Computed values

Formula; Space group; Method; Bulk elastic modulus [GPa]
Ga7AlN8; P3m1; r2SCAN+rVV10; 202